DFT results

Ta impurity at the Sigma 11 (113) symmetric tilt boundary about [1-10] in fcc Cu, 1 solute atom per 0.85 nm² by RPBE (remark: only its sign in r2SCAN was checked against measurements) → Rice-Wang change in the work of separation per solute atom (negative if embrittling) (solute left where the cleavage finds it) 1.38 eV
In solute at the Σ11 (332)/[1-10] symmetrical tilt grain boundary of bcc Mo, 1 solute atom per 0.93 nm² by GGA-PBEsol (remark: only its sign in r2SCAN was checked against measurements) → Rice-Wang change in the work of separation per solute atom (negative if embrittling) (solute left where the cleavage finds it) -1.14 eV
Al at the (20-21)[1-210] symmetric tilt grain boundary in hcp Ru, one solute atom per 0.72 nm² by GGA-PBEsol (remark: only its sign in r2SCAN was checked against measurements) → Rice-Wang change in the work of separation per solute atom (negative if embrittling) (solute left where the cleavage finds it) -0.62 eV